- Ba3Sc4O9 in R-3: r2SCAN meta-GGA D_calc 5.30 g/cm3, atomisation energy per atom 6.51 eV atom⁻¹
- trigonal Se: r2SCAN+rVV10 D_calc 4.86 g/cm3, energy relative to competing phases 0 meV/atom, atomisation energy per atom 2.69 eV atom⁻¹ [experiment: density = 4.79 g/cm³ (metallic, 298 K), cohesive energy = 2.35 eV per atom (sublimation energy)]
- orthorhombic Ti2GeSi3 in C222_1: r2SCAN meta-GGA D_calc 4.84 g/cm3, energy relative to competing phases 65 meV/atom, atomisation energy per atom 5.01 eV atom⁻¹, DOS(E_F) 0.36 per eV per atom
- BiClF2 in Cmcm: r2SCAN+rVV10 D_calc 6.91 g/cm3, energy relative to competing phases 14 meV/atom, atomisation energy per atom 3.58 eV atom⁻¹
- orthorhombic SbAsSe3 in Pnma: r2SCAN+rVV10 D_calc 5.58 g/cm3, energy relative to competing phases 14 meV/atom, atomisation energy per atom 2.99 eV atom⁻¹
- monoclinic Au5Pd7 in C2/m: r2SCAN+rVV10 D_calc 15.18 g/cm3, energy relative to competing phases 36 meV/atom, atomisation energy per atom 4.24 eV atom⁻¹, DOS(E_F) 1.01 per eV per atom
- monoclinic V4NbTa3O20 in Pm: r2SCAN+rVV10 D_calc 4.21 g/cm3, energy relative to competing phases 6 meV/atom, atomisation energy per atom 6.68 eV atom⁻¹
- Cu2WO5 in C2/m: r2SCAN meta-GGA D_calc 6.04 g/cm3, energy relative to competing phases 69 meV/atom, atomisation energy per atom 5.22 eV atom⁻¹
- orthorhombic NbI2Br2 in Immm: r2SCAN+rVV10 D_calc 5.14 g/cm3, energy relative to competing phases -18 meV/atom, atomisation energy per atom 3.33 eV atom⁻¹
- Y3SnC in Pm-3m: r2SCAN meta-GGA D_calc 5.66 g/cm3, energy relative to competing phases -33 meV/atom, atomisation energy per atom 5.43 eV atom⁻¹, DOS(E_F) 0.44 per eV per atom
- naldrettite (Pd2Sb): r2SCAN meta-GGA D_calc 10.53 g/cm3, energy relative to competing phases -2 meV/atom, atomisation energy per atom 4.03 eV atom⁻¹, DOS(E_F) 0.24 per eV per atom [experiment: density = 10.694 g/cm³ (naldrettite, calculated from X-ray cell)]
- orthorhombic AlCdSbS in Pca2_1: r2SCAN meta-GGA D_calc 4.50 g/cm3, energy relative to competing phases 30 meV/atom, atomisation energy per atom 3.11 eV atom⁻¹
- Hf4CO in R-3m: r2SCAN+rVV10 D_calc 13.11 g/cm3, energy relative to competing phases 188 meV/atom, atomisation energy per atom 7.42 eV atom⁻¹, DOS(E_F) 0.76 per eV per atom
- Dy3BiO4Cl4 in P4mm: r2SCAN+rVV10 D_calc 7.34 g/cm3, energy relative to competing phases 7 meV/atom
- cubic FeNi2O4 in Fd-3m: r2SCAN meta-GGA D_calc 5.73 g/cm3, energy relative to competing phases -10 meV/atom, atomisation energy per atom 4.98 eV atom⁻¹, DOS(E_F) 0.37 per eV per atom
- monoclinic Bi5Sc6Te in C2/m: r2SCAN+rVV10 D_calc 7.53 g/cm3, energy relative to competing phases 5 meV/atom, atomisation energy per atom 4.32 eV atom⁻¹, DOS(E_F) 0.26 per eV per atom
- AlB2-type MnB2 in P6/mmm: r2SCAN meta-GGA D_calc 5.37 g/cm3, energy relative to competing phases -1 meV/atom, atomisation energy per atom 5.52 eV atom⁻¹, DOS(E_F) 0.08 per eV per atom [experiment: density = 5.3 g/cm³]
- orthorhombic Ni3Zr2P3 in Pnma: r2SCAN meta-GGA D_calc 6.74 g/cm3, energy relative to competing phases -16 meV/atom, atomisation energy per atom 5.57 eV atom⁻¹, DOS(E_F) 0.47 per eV per atom
- AgMg2GaSe4 in Pmn21: r2SCAN meta-GGA D_calc 4.38 g/cm3, energy relative to competing phases 7 meV/atom, atomisation energy per atom 3.41 eV atom⁻¹
- cubic GaMn4CuS8 in F-43m: r2SCAN meta-GGA D_calc 3.97 g/cm3, energy relative to competing phases 26 meV/atom, atomisation energy per atom 3.93 eV atom⁻¹, DOS(E_F) 0.44 per eV per atom
- orthorhombic BiPb4Tl3 in Pmna: r2SCAN+rVV10 D_calc 11.36 g/cm3, energy relative to competing phases 28 meV/atom, atomisation energy per atom 2.75 eV atom⁻¹, DOS(E_F) 0.52 per eV per atom
- Tl2Te3 in C2/c: r2SCAN meta-GGA D_calc 7.56 g/cm3, energy relative to competing phases -6 meV/atom, atomisation energy per atom 2.43 eV atom⁻¹ [experiment: Tl2Te3 (monoclinic, Cc): density = 7.988 g/cm³ (X-ray density, X-ray diffraction)]
- TiTaO4 in I41md: r2SCAN+U D_calc 7.09 g/cm3, energy relative to competing phases -46 meV/atom
- tetragonal CrPtSbO6 in P4_2nm: r2SCAN+U D_calc 7.91 g/cm3, energy relative to competing phases 0 meV/atom